Calculated properties

Ruddlesden-Popper phase Sr2ZrO4, stress-free | LDA (remark: not checked against measurements) | energy relative to 1 perovskite SrZrO3 + 1 rock-salt SrO 133.6 meV per formula unit